Calculated properties

a-SiC:H with 42 at.% H (modeled as Si40C44H60), reaction Si-Si + NH3 → Si-NH2 + H-Si of one molecule with one Si-Si bond, breaking one 2.47 Å bond picked to give a low-energy transition state, where the target Si bonds to 3 C and 1 Si and the outgoing Si to 3 C and 1 Si, making angles of 101°, 110° and 119° with the bond being broken
functional: transition-state theory on r2SCAN+rVV10
remark: not checked against measurements; the glass is a bond-switching model; no tunnelling or back reaction
log10 prefactor (s⁻¹, incl. ZPE term, 25 °C): 14.4
log₁₀ of the elementary-step rate constant in s⁻¹ once the molecule has reached the bond, at 400 °C: 7.6
log10 of the rate in s⁻¹, normalized per bond, at the equilibrium gas loading for 1 bar and 400 °C: -7.1
log10 prefactor (s⁻¹, incl. ZPE term, 400 °C): 13.6
log₁₀ of the elementary-step rate constant in s⁻¹ once the molecule has reached the bond, at 900 °C: 9.9
log10 of the rate in s⁻¹, normalized per bond, at the equilibrium gas loading for 1 bar and 900 °C: -1.9

hydrogenated amorphous silicon nitride (SiN:H) with 20% H (modelled as Si44N62H26), reaction Si-N + H2 → Si-H + H-N of one molecule with one Si-N bond, at one 1.78 Å bond picked for a low product, with the attacked Si bonded to 4 N, and the leaving N to 3 Si at angles of 124° and 124° to the bond
functional: transition-state theory on r2SCAN+rVV10
remark: not checked against measurements; the glass is a bond-switching model; other bonds change too; no tunnelling or back reaction
log10 prefactor (s⁻¹, incl. ZPE term, 900 °C): 11.9

a-SiOCN containing 11 at.% H (Si40O40N18C10H14 cell), reaction Si-N + HCl → Si-Cl + H-N of one molecule with one Si-N bond, one scissile bond (1.75 Å) chosen for a low-lying product state, attacked Si centre bound to 2 O and 2 N, leaving-group N bound to 3 Si at 125° and 126° to the scissile bond
functional: transition-state theory on r2SCAN+rVV10
remark: not checked against measurements; the glass is a bond-switching model; the highest of 2 saddles; rough, as the saddle's unstable mode wasn't resolved; no tunnelling or back reaction
log10 prefactor (s⁻¹, incl. ZPE term, 900 °C): 10.6

phosphosilicate glass (P/Si molar ratio 0.125, simulated as Si32P4O74), reaction Si-O + NH3 → Si-NH2 + H-O of one molecule with one Si-O bond, at one 1.63 Å bond picked for a low transition state and for a low product, with the attacked Si bonded to 4 O, and the leaving O to 1 P and 1 Si at an angle of 155° to the bond
functional: transition-state theory on r2SCAN+rVV10
remark: not checked against measurements; the glass is a bond-switching model; a higher saddle may lie on the way; no tunnelling or back reaction
log10 prefactor (s⁻¹, incl. ZPE term, 25 °C): 13.9
log₁₀ of the elementary-step rate constant in s⁻¹ once the molecule has reached the bond, at 400 °C: 5.2
log10 of the rate in s⁻¹, normalized per bond, at the equilibrium gas loading for 1 bar and 400 °C: 1.7
log10 prefactor (s⁻¹, incl. ZPE term, 400 °C): 13.3
log₁₀ of the elementary-step rate constant in s⁻¹ once the molecule has reached the bond, at 900 °C: 8.5
log10 of the rate in s⁻¹, normalized per bond, at the equilibrium gas loading for 1 bar and 900 °C: 3.2

amorphous Al3O3N, reaction Al-N + H2O → Al-OH + H-N of one molecule with one Al-N bond, at one 1.87 Å bond picked for a low transition state, with the attacked Al bonded to 2 O and 2 N, and the leaving N to 4 Al at angles of 82°, 110° and 156° to the bond
functional: transition-state theory on r2SCAN+rVV10
remark: not checked against measurements; a learned potential made the glass; other bonds change too; no tunnelling or back reaction
log10 prefactor (s⁻¹, incl. ZPE term, 25 °C): 14.9
log10 prefactor (s⁻¹, incl. ZPE term, 400 °C): 13.9
log10 prefactor (s⁻¹, incl. ZPE term, 900 °C): 13.6

SiN:H (Si-rich, amorphous, H content 13 at.%, model Si52N56H16), reaction Si-Si + H2O → Si-OH + H-Si of one molecule with one Si-Si bond, breaking one 2.26 Å bond picked to give a low-energy transition state, where the target Si bonds to 3 N and 1 Si and the outgoing Si to 3 N and 1 Si, making angles of 96°, 109° and 122° with the bond being broken
functional: transition-state theory on r2SCAN+rVV10
remark: not checked against measurements; the glass is a bond-switching model; the highest of 2 saddles; no tunnelling or back reaction
log10 prefactor (s⁻¹, incl. ZPE term, 900 °C): 13.5

methyl-terminated OSG (SiCOH) with Me/Si ≈ 0.33 (Si30C10O55H30 cell), reaction Si-CH3 + HCl → Si-Cl + CH4 of one molecule with one Si-CH3 bond, attack on Si bonded to 3 O and 1 C, cleaving one 1.84 Å bond to C that carries 3 H and 1 Si, at 111°, 111° and 111° to that bond, site chosen for low TS energy
functional: transition-state theory on r2SCAN+rVV10
remark: not checked against measurements; the glass is a bond-switching model; no tunnelling or back reaction
log10 prefactor (s⁻¹, incl. ZPE term, 25 °C): 12.4
log₁₀ of the elementary-step rate constant in s⁻¹ once the molecule has reached the bond, at 400 °C: -2.2
log10 of the rate in s⁻¹, normalized per bond, at the equilibrium gas loading for 1 bar and 400 °C: -6.0
log10 prefactor (s⁻¹, incl. ZPE term, 400 °C): 12.4
log₁₀ of the elementary-step rate constant in s⁻¹ once the molecule has reached the bond, at 900 °C: 4.0
log10 of the rate in s⁻¹, normalized per bond, at the equilibrium gas loading for 1 bar and 900 °C: -0.9

a-SiCN:H (39 at.% H, Si36N22C28H54), reaction Si-N + HF → Si-F + H-N of one molecule with one Si-N bond, at one 1.76 Å bond between the attacked Si (bonded to 1 H, 1 N, 2 C) and the leaving N (bonded to 3 Si, at 106° and 117° to the bond), selected for its low transition state
functional: transition-state theory on r2SCAN+rVV10
remark: not checked against measurements; the glass is a bond-switching model; the highest of 2 saddles; rough, as the saddle's unstable mode wasn't resolved; no tunnelling or back reaction
log10 prefactor (s⁻¹, incl. ZPE term, 900 °C): 12.5